compound	space group	method	ΔE<sub>f</sub> [eV atom⁻¹]
AgKSe	P4/nmm, #129	r2SCAN	-0.80
BaCu<sub>3</sub>Pd<sub>2</sub>	P6/mmm, #191	r2SCAN	-0.24
CaMg2N2	P-3m1	HSE06	-0.82
N<sub>4</sub>Nb<sub>3</sub>	I-43d, #220	r2SCAN	-0.86
HeNiO<sub>2</sub>	R-3m, #166	r2SCAN+rVV10	-0.67
Ba<sub>2</sub>HfO<sub>6</sub>Re	P4/mmm, #123	HSE06	-2.79
AuIRb<sub>2</sub>	P4/mmm, #123	r2SCAN	-0.98
BiFeO<sub>6</sub>Sr<sub>2</sub>	Fm-3m, #225	r2SCANh	-2.11
MnCr2SbTe2	P-3m1	r2SCAN	-0.27
ordered Zr<sub>2.5</sub>Ti<sub>0.5</sub>O	P222<sub>1</sub>, #17	r2SCAN	-1.49
MnNa<sub>2</sub>Se<sub>4</sub>Zr	I-4, #82	r2SCAN	-1.27
Ca<sub>3</sub>Si<sub>6</sub>Y<sub>7</sub>	P-62m, #189	r2SCAN	-0.69